| formula | case | method | remark | result |
|---|---|---|---|---|
| He–Mn pair (neutral atoms, isolated) | lowest electronic state found, relative to the separate atoms | scalar-relativistic MP2 | not checked against measurements | E_int at R = 3.25 Å 0.043 eV |
| S–Ag pair (neutral atoms, isolated) | lowest electronic state found, relative to the separate atoms | scalar-relativistic ωB97M-V | not checked against measurements | E_int at R = 1.2 Å 42.10 eV; E_int at R = 1.3 Å 26.60 eV; E_int at R = 1.4 Å 16.47 eV; E_int at R = 1.5 Å 9.734 eV; E_int at R = 1.6 Å 5.243 eV; E_int at R = 1.8 Å 0.315 eV |
| K–Rh pair (neutral atoms, isolated) | lowest electronic state found, relative to the separate atoms | scalar-relativistic LDA | not checked against measurements | E_int at R = 0.25 Å 8984.7 eV; E_int at R = 0.3 Å 5978.4 eV; E_int at R = 0.35 Å 4089.4 eV; E_int at R = 0.4 Å 2840.9 eV; E_int at R = 0.45 Å 2040.2 eV; E_int at R = 0.5 Å 1503.7 eV |
| Fe–W pair (neutral atoms, isolated) | lowest electronic state found, relative to the separate atoms | scalar-relativistic ωB97M-V | not checked against measurements | E_int at R = 0.7 Å 686.1 eV; E_int at R = 0.8 Å 378.9 eV; E_int at R = 0.9 Å 215.4 eV |
| an isolated pair of neutral Na and Zr atoms | lowest electronic state found, relative to the separate atoms | scalar-relativistic r2SCAN | not checked against measurements | E_int at R = 0.2 Å 8352.4 eV; E_int at R = 0.25 Å 5205.6 eV; E_int at R = 0.3 Å 3394.9 eV; E_int at R = 0.35 Å 2317.0 eV; E_int at R = 0.4 Å 1649.9 eV; E_int at R = 0.45 Å 1215.4 eV |
| Ca–Ga pair (neutral atoms, isolated) | lowest electronic state found, relative to the separate atoms | scalar-relativistic ωB97M-V | not checked against measurements | E_int at R = 1.1 Å 66.30 eV; E_int at R = 1.2 Å 44.68 eV; E_int at R = 1.3 Å 30.50 eV; E_int at R = 1.4 Å 21.19 eV; E_int at R = 1.5 Å 15.02 eV; E_int at R = 1.6 Å 10.85 eV |
| an isolated pair of neutral Zn and Sn atoms | lowest electronic state found, relative to the separate atoms | scalar-relativistic LDA | not checked against measurements | E_int at R = 1.3 Å 40.92 eV; E_int at R = 1.4 Å 26.01 eV; E_int at R = 1.5 Å 16.47 eV; E_int at R = 1.6 Å 10.26 eV; E_int at R = 1.8 Å 3.468 eV; E_int at R = 2 Å 0.514 eV |
| Mg–Cr pair (neutral atoms, isolated) | lowest electronic state found, relative to the separate atoms | scalar-relativistic ωB97M-V | not checked against measurements | E_int at R = 0.45 Å 831.1 eV; E_int at R = 0.5 Å 607.7 eV; E_int at R = 0.6 Å 352.3 eV; E_int at R = 0.7 Å 223.6 eV; E_int at R = 0.8 Å 148.8 eV; E_int at R = 0.9 Å 98.73 eV |
| Cl–Zr pair (neutral atoms, isolated) | lowest electronic state found, relative to the separate atoms | scalar-relativistic LDA | not checked against measurements | E_int at R = 0.25 Å 7453.7 eV; E_int at R = 0.3 Å 4880.4 eV; E_int at R = 0.35 Å 3391.1 eV; E_int at R = 0.4 Å 2427.3 eV; E_int at R = 0.45 Å 1727.5 eV; E_int at R = 0.5 Å 1257.1 eV |
| an isolated pair of neutral Sr and Au atoms | lowest electronic state found, relative to the separate atoms | scalar-relativistic PBE0 | not checked against measurements | E_int at R = 0.8 Å 661.6 eV; E_int at R = 0.9 Å 403.4 eV; E_int at R = 1 Å 249.7 eV; E_int at R = 1.1 Å 157.5 eV; E_int at R = 1.2 Å 100.8 eV; E_int at R = 1.3 Å 65.18 eV |
| Sc–Cr pair (neutral atoms, isolated) | lowest electronic state found, relative to the separate atoms | scalar-relativistic PBE0 | not checked against measurements | E_int at R = 0.2 Å 9542.6 eV; E_int at R = 0.25 Å 5952.9 eV; E_int at R = 0.3 Å 3859.1 eV; E_int at R = 0.35 Å 2583.1 eV; E_int at R = 0.4 Å 1795.7 eV; E_int at R = 0.45 Å 1296.5 eV |
| an isolated pair of neutral Al and Mn atoms | lowest electronic state found, relative to the separate atoms | scalar-relativistic ωB97M-V | not checked against measurements | E_int at R = 1 Å 61.69 eV; E_int at R = 1.1 Å 39.31 eV; E_int at R = 1.2 Å 25.68 eV; E_int at R = 1.3 Å 16.90 eV; E_int at R = 1.4 Å 11.33 eV; E_int at R = 1.5 Å 7.684 eV |
| P–I pair (neutral atoms, isolated) | lowest electronic state found, relative to the separate atoms | scalar-relativistic LDA | not checked against measurements | E_int at R = 0.6 Å 865.6 eV; E_int at R = 0.7 Å 523.0 eV; E_int at R = 0.8 Å 324.0 eV; E_int at R = 0.9 Å 209.9 eV; E_int at R = 1 Å 140.9 eV; E_int at R = 1.1 Å 96.24 eV |
| Ti–Mo pair (neutral atoms, isolated) | lowest electronic state found, relative to the separate atoms | scalar-relativistic LDA | not checked against measurements | E_int at R = 2 Å -5.107 eV |
| an isolated pair of neutral Zn and Lu atoms | lowest electronic state found, relative to the separate atoms | scalar-relativistic Hartree-Fock | not checked against measurements | E_int at R = 1.4 Å 29.24 eV; E_int at R = 1.5 Å 20.30 eV; E_int at R = 1.6 Å 14.41 eV; E_int at R = 1.8 Å 7.616 eV; E_int at R = 2 Å 4.145 eV; E_int at R = 2.2 Å 2.315 eV |
| Be–Na pair (neutral atoms, isolated) | lowest electronic state found, relative to the separate atoms | scalar-relativistic Hartree-Fock | not checked against measurements | E_int at R = 0.25 Å 708.8 eV; E_int at R = 0.3 Å 498.7 eV; E_int at R = 0.35 Å 374.1 eV; E_int at R = 0.4 Å 284.7 eV; E_int at R = 0.45 Å 214.2 eV; E_int at R = 0.5 Å 161.2 eV |